First-principles data

## AlInS2Te in Cm, No. 8
r²SCAN+D3(BJ) results
remark: doubtful: the cell and its end members may not have kept one structure
mixing energy relative to InAlS3 and InAlTe3 in the C2/m structure: 58.63 meV atom⁻¹